Calculated properties

non-crystalline InGaZnO$_{4}$ formed by cooling at 3 kelvin per picosecond, O atom (neighbours Zn at 1.99 Å (which has 5 O), Zn at 2.03 Å (5 O), Zn at 2.06 Å (4 O), In at 2.19 Å (4 O); 3.07 Å from the defect) at an O vacancy holding one H (charge 0; as H on metal; the missing O was bonded to 1 In, 1 Ga and 1 Zn; nearest metals Ga at 2.0 Å, In at 2.0 Å, Zn at 2.1 Å, Zn at 2.8 Å and Ga at 3.0 Å); LAK on r²SCAN geometries (remark: not checked against measurements; a learned potential made the glass; it may ionize in a larger cell; this form is never the stable one in HSE06); isotropic ¹⁷O hyperfine coupling: -68.8 MHz; principal ¹⁷O hyperfine value (smallest in size): -59.2 MHz; principal ¹⁷O hyperfine value (middle in size): -59.8 MHz; principal ¹⁷O hyperfine value (largest in size): -87.3 MHz
bare monoclinic HfO2(-111), etch step SF4(g) → F (on 1 Hf) + SF3 (on 2 Hf and 1 O) (SF4 breaking its S-F bond), 1.31 nm² cell; ωB97M-V//r²SCAN+rVV10 (remark: not checked against measurements); reaction energy (from the separated reactants to the product): -2.91 eV
the aqueous cleavage of the Si-N bond of Si(NH2)2(OH)-NHSiH3 (a cluster model of silicon nitride) by water (helped by H3PO4), 3 further explicit waters, etchant at 1 mol/L, associative path; ωB97M-V/C-PCM//B3LYP-D4 (remark: this method missed its lab check; the change with temperature is unreliable; probably overstates the barrier, as another protonated group would leave first; ωB97M-V's Si-N barriers are far below those from measured etch rates); log10 of the Eyring rate per bond in s⁻¹ (80 °C, 1 mol/L of etchant): 3.4; log10 of the Eyring rate per bond in s⁻¹ (160 °C, 1 mol/L of etchant): 4.9
wurtzite GaN with 25% Mg and 25% Hf on the cation sublattice, unstressed single-domain crystal, disorder represented by a single Ga$_{24}$Mg$_{12}$Hf$_{12}$N$_{48}$ quasirandom cell; DFT (r2SCAN) (remark: not checked against measurements); elastic constant C11: 259 GPa; elastic constant C12: 125 GPa; elastic constant C13: 112 GPa; elastic constant C33: 180 GPa; elastic constant C44: 77 GPa
CaF$_{2}$ (calcium fluoride) (space group Fm-3m, #225), decohesion between adjacent (111) planes, cubic fluorite phase; DFT (r2SCAN) (remark: this method missed its lab check; leaves out plastic flow and lattice trapping); Griffith mode-I fracture toughness (lowest over the crack front's directions): 0.345 MPa m^0.5; Griffith mode-I fracture toughness (highest over the crack front's directions): 0.347 MPa m^0.5
SiO$_{2}$ with an amorphous structure, reaction Si-O + H2O → Si-OH + H-O of one molecule with one Si-O bond, site selected as typical, Si–O distance 1.62 Å, first shell of 4 O for the attacked Si and 2 Si for the leaving O, Si–O–Si = 128°; rev-vdW-DF2 on r²SCAN+rVV10 geometries (remark: the same calculation in r2SCAN+rVV10 missed its lab check on reaction energies; a learned potential made the glass); reaction energy (from the free gas and the empty glass, negative if favourable): 0.58 eV
glassy Ga$_{2}$O$_{3}$, Ga atom (bonded to 4 O at 1.80 to 1.93 Å), sample 1, generated by quenching, no defect introduced; HSE06 on r²SCAN geometries (remark: such values missed their lab check; a learned potential made the glass); quadrupole coupling C_Q of ⁷¹Ga: -18.1 MHz
fluorinated silicate glass (SiOF) containing 7 at.% F (Si$_{36}$F$_{8}$O$_{68}$ cell), one Cl2 molecule, lowest-energy interstitial site of one cell, centre 3.03 Å from the nearest pristine host atom, shortest contact with the host Cl···O 2.97 Å, static configuration; r²SCAN+rVV10 (remark: the glass is a bond-switching model); Bader charge of the molecule: 0.02 e; bond length in the molecule: 1.983 Å; largest displacement of an atom of the glass: 0.25 Å; strain energy of the glass: 0.06 eV